Computed values

r2SCAN ΔSCF predicts that a Zn atom (neighbours O at 1.99, 2.02 and 2.04 Å; H at 1.58 Å; nearest metal Zn at 2.80 Å; 1.58 Å from the defect) at interstitial H (charge -1; as H on metal; nearest metals Zn at 1.6 Å, Zn at 1.8 Å, Ga at 3.2 Å, Ga at 3.4 Å and Zn at 3.5 Å) in amorphous Ga-Zn mixed oxide with a molar Ga-to-Zn ratio of 1:2 (remark: not checked against measurements; a learned potential made the glass; usually not the lowest form at this charge; includes a lasting rearrangement of the glass; without the cell's charged background, about 0.2 eV higher per unit of positive charge) has a ΔBE(Zn 2p) relative to the Zn mean in the defect-free film of -0.06 eV.

r2SCAN ΔSCF predicts that a metal with a share of the trapped electrons at interstitial H (charge -1; with two electrons trapped on metals) in amorphous In-Zn mixed oxide with a molar In-to-Zn ratio of 1:3 (remark: not checked against measurements; a learned potential made the glass; without the cell's charged background, about 0.2 eV higher per unit of positive charge; most sites may ionize in a larger cell; some sites include a lasting rearrangement of the glass; most sites are probably less stable than at charge +1) has a mean shift in Zn 2p core-electron binding energy (ΔCEBE) across 20 sites where the atom is zinc, measured from that element's average in the defect-free film of -0.10 eV, a lowest Zn 2p binding energy shift among 20 Zn sites with respect to the Zn average in the defect-free film of -0.64 eV and a ΔBE(Zn 2p) relative to the Zn mean in the defect-free film (max of 20 Zn sites) of 0.44 eV.